W(001)/orthorhombic Hf$_{0.5}$Zr$_{0.5}$O$_2$/W(001) stack, Hf atom (bonded to 4 O at 2.08 to 2.29 Å and 2 W at 3.04 to 3.12 Å; 2.2 Å from the defect's centre; 2.4 Å into the orthorhombic Hf0.5Zr0.5O2 from the electrode's outer plane that the polarization points towards) at an O vacancy (2.0 Å into the orthorhombic Hf0.5Zr0.5O2 from the electrode's outer plane that the polarization points towards) in a stack | LAK ΔSCF on r2SCAN geometries (remark: atoms' shifts narrowly missed their lab check; one small model of the interface; a final state screened by an electron from the metal, up to 1 eV under the poorly screened one; the oxide's binding energies are probably too high) | difference of the Hf 4f binding energy from that of gaseous HfF4 (the solid's counted from the Fermi level, and the gas's from the vacuum level) -9.38 eV